## F⁻ attack on a Ti(OH)F2-OTi(OH)3 cluster representing TiO2 with Ti–O bond rupture in aqueous medium, with 3 extra explicit water molecules and 1 M etchant, route where the new group first attaches to the metal
r2SCAN-D4/SMD//B3LYP-D4 results
remark: this method missed its lab check; no saddle was found, so a constrained structure stands in for it; includes the metal's uptake of water; the metal may hold too few waters; forms with a further bridge, which can be much lower, were left out
ΔG(TS3, Ti–O cleavage) vs. separated reactants at 25 °C: -18.6 kJ mol⁻¹

## Si–N bond cleavage by H3PO4 together with H3O⁺ in the silicon nitride cluster model Si(NH2)3-NH2 in aqueous solution, 3 additional explicit water molecules, 1 M preassociated etchant, associative pathway
PBE0-D3(BJ)/SMD//B3LYP-D4 results
remark: this method missed its lab check
free-energy change at 25 °C on going from the isolated reactants to the third transition state (formation of the Si-O bond): -83.1 kJ mol⁻¹
ΔG for forming the fifth intermediate, an adduct, from the separate reactants at 25 °C: -188.6 kJ mol⁻¹

## reaction of aqueous OH⁻ with Si(OSiH3)3-H (a cluster model of the native oxide on silicon) that breaks the Si-H bond, 3 extra explicit H2O, [etchant] = 1 M, associative pathway
DLPNO-CCSD(T)/CBS//B3LYP-D4 plus ωB97M-V/SMD solvation results
remark: this method missed its lab check; in ωB97M-V/SMD it lies below a neighboring minimum, so is no barrier from that side
ΔG(separated reactants → H-transfer TS3) at 25 °C: 23.9 kJ mol⁻¹

## aqueous cleavage of the Ge-Ge bond of Ge(OGeH3)3-GeH3 (a cluster model of germanium under its native oxide) by F⁻, 3 extra explicit H2O, [etchant] = 1 M, associative pathway
LC-ωPBE-D3(BJ)/SMD//B3LYP-D4 results
remark: this method missed its lab check; the vibrations don't confirm a saddle
free-energy change at 25 °C on going from the isolated reactants to the third transition state (formation of the Ge-O bond): 154.5 kJ mol⁻¹

## aqueous Al(OH)2(H2O)-PH2 + HF reaction (Al–P cleavage, AlP cluster model), with 3 extra explicit water molecules and 1 M etchant, route where the new group first attaches to the metal
LC-ωPBE-D3(BJ)/SMD//B3LYP-D4 results
remark: this method missed its lab check; no saddle was found, so a constrained structure stands in for it; includes the metal's uptake of water; the metal may hold too few waters
ΔG(TS3, Al–P cleavage) vs. separated reactants at 25 °C: -96.0 kJ mol⁻¹

## Si–N bond cleavage in Si(NHSiH3)F2-NHSiH3 (a silicon nitride cluster model) by OH⁻ with N(CH3)4⁺ in aqueous solution, 3 additional explicit water molecules, 1 M preassociated etchant, associative pathway
LC-ωPBE-D3(BJ)/SMD//B3LYP-D4 results
remark: this method missed its lab check; in ωB97M-V/SMD it lies below a neighboring minimum, so is no barrier from that side
ΔG(isolated reactants → TS3) at 25 °C with Si-N bond breaking and H transfer in TS3: -8.9 kJ mol⁻¹

## H3PO4-aided Si-O hydrolysis step in aqueous etching of Sn silicate (cluster model Si(OH)3-OSn(OH)3), 3 extra explicit H2O, [etchant] = 1 M, associative pathway
LC-ωPBE-D3(BJ)/SMD//B3LYP-D4 results
remark: this method missed its lab check; in ωB97M-V/SMD it lies below a neighboring minimum, so is no barrier from that side; includes the metal's uptake of water; the metal may hold too few waters; forms with a further bridge, which can be much lower, were left out
ΔG(separated reactants → H-transfer TS3) at 25 °C: -1.0 kJ mol⁻¹

## the aqueous cleavage of the Si-N bond of Si(OH)3-NHSiH3 (a cluster model of silicon nitride) by F⁻, 6 further explicit waters, etchant at 1 mol/L, associative path
ωB97M-V/SMD//B3LYP-D4 results
remark: this method missed its lab check; in ωB97M-V/SMD it lies below a neighboring minimum, so is no barrier from that side
ΔG(separated reactants → H-transfer TS3) at 25 °C: 37.5 kJ mol⁻¹
G_rel of the 4th TS (Si–N bond-breaking step, 25 °C, separated reactants as reference): 25.3 kJ mol⁻¹

## the aqueous cleavage of the Ge-O bond of Ge(OH)3-OGe(OH)3 (a cluster model of GeO2) by H3PO4, 6 further explicit waters, etchant at 1 mol/L, associative path
r2SCAN-D4/SMD//B3LYP-D4 results
remark: this method missed its lab check; no saddle was found, so a constrained structure stands in for it
ΔG(TS3, Ge–O cleavage) vs. separated reactants at 25 °C: 27.4 kJ mol⁻¹

## Ta-N bond-breaking reaction in wet etching of an oxidized tantalum nitride surface (modeled as the cluster TaO(OH)2-NHTaO(OH)2) by aqueous H3PO4, with 3 extra explicit water molecules and 1 M etchant, route where the new group first attaches to the metal
PBE0-D3(BJ)/SMD//B3LYP-D4 results
remark: this method missed its lab check; no saddle was found, so a constrained structure stands in for it; includes the metal's uptake of water; the metal may hold too few waters; forms with a further bridge, which can be much lower, were left out
ΔG(TS3, Ta–N cleavage) vs. separated reactants at 25 °C: -94.1 kJ mol⁻¹

## the aqueous oxidation of the Si-C bond of SiF3-CH2SiH3 (a cluster model of SiC or SiCO) by HO2⁻, 3 further explicit waters, etchant at 1 mol/L, multistep oxidation
ωB97M-V/C-PCM//B3LYP-D4 results
remark: this method missed its lab check; probably too high, as this functional overestimates saddles with a long O-O bond
Gibbs energy of the third transition state relative to the separated reactants (C-O forms, Si-C breaks, O-O breaks and H transfer, 25 °C): 74.5 kJ/mol

## aqueous cleavage of the Si-Si bond of SiH(OSiH3)2-SiH3 (a cluster model of silicon's native oxide) by water (helped by NH3), 3 extra explicit H2O, [etchant] = 1 M, associative pathway
LC-ωPBE-D3(BJ)/SMD//B3LYP-D4 results
remark: this method missed its lab check; in ωB97M-V/SMD it lies below a neighboring minimum, so is no barrier from that side
ΔG(separated reactants → H-transfer TS3) at 25 °C: 27.1 kJ mol⁻¹

## aqueous cleavage of the Si-Sb bond of SiH2(OH)-SbH2 (a cluster model of antimony-doped silicon) by HF2⁻ with NH4⁺, 3 additional explicit water molecules, 1 M preassociated etchant, associative pathway
ωB97M-V/SMD//B3LYP-D4 results
remark: this method missed its lab check; in ωB97M-V/SMD it lies below a neighboring minimum, so is no barrier from that side
ΔG(separated reactants → H-transfer TS3) at 25 °C: 21.0 kJ mol⁻¹

## the aqueous cleavage of the Si-H bond of Si(SiH3)2(OH)-H (a cluster model of silicon) by water (helped by NH3), 3 further explicit waters, etchant at 1 mol/L, associative path
DLPNO-CCSD(T)/CBS//B3LYP-D4 plus ωB97M-V/SMD solvation results
remark: this method missed its lab check; in ωB97M-V/SMD it lies below a neighboring minimum, so is no barrier from that side
ΔG(separated reactants → H-transfer TS3) at 25 °C: 74.4 kJ mol⁻¹

## the aqueous cleavage of the Si-N bond of Si(NH2)2-NH in the ring Si(NH2)2NH(SiH2NH)3 (a cluster model of silicon nitride) by F⁻, 3 further explicit waters, etchant at 1 mol/L, associative path
ωB97M-V/SMD//B3LYP-D4 results
remark: this method missed its lab check
ΔG(TS3, Si–N cleavage) vs. separated reactants at 25 °C: 83.5 kJ mol⁻¹
Gibbs free energy change from the separated reactants to the product complex at 25 °C: 6.1 kJ mol⁻¹

## Zr–O bond cleavage in ZrF3-OZr(OH)3 (a cluster model of ZrO2) by H2O2 in aqueous solution with the reagent's O–O bond left intact, with 3 extra explicit water molecules and 1 M etchant, route where the new group first attaches to the metal
LC-ωPBE-D3(BJ)/SMD//B3LYP-D4 results
remark: this method missed its lab check; in ωB97M-V/SMD it lies below a neighboring minimum, so is no barrier from that side; includes the metal's uptake of water; the metal may hold too few waters; forms with a further bridge, which can be much lower, were left out
ΔG(separated reactants → H-transfer TS3) at 25 °C: -104.7 kJ mol⁻¹